Q: What does harmonic transition-state theory on RPBE//rev-vdW-DF2 give for the conversion of adsorbed RuH2 and adsorbed hydrogen into adsorbed RuH and adsorbed H2 on Ru(0001)?
A: The log10 of the forward rate constant in s⁻¹ (200 °C, per site at unit coverages) is 4.4, the log10 of the forward rate constant in s⁻¹ (300 °C, per site at unit coverages) is 6.2, the log10 of the forward rate constant in s⁻¹ (400 °C, per site at unit coverages) is 7.5 and the log10 of the backward rate constant in s⁻¹ (300 °C, per site at unit coverages) is 10.3.

Q: What does harmonic transition-state theory on rev-vdW-DF2 give for the reaction Mo((CH3)3CN)2(N(CH3)2)2* → Mo(CH3C(CH2)(CH3)N)((CH3)3CN)(N(CH3)2)2* + H* on Mo(110) precovered with 1.1 (CH3)3CN per nm² (1.75 nm² of surface per periodic cell) (remark: this method missed its lab check on clean surfaces' barriers; an adsorbed state may be short-lived; may be too fast, as any rise to the separated fragments isn't counted)?
A: The log10 of the forward rate constant in s⁻¹ (200 °C) is 5.6, the log10 of the forward rate constant in s⁻¹ (300 °C) is 6.8 and the log10 of the forward rate constant in s⁻¹ (400 °C) is 7.7.